Calculated properties

According to r2SCAN0, ordered Ge0.1Si0.9 [Imm2, no. 44] has a calculated energy band gap of 1.79 eV.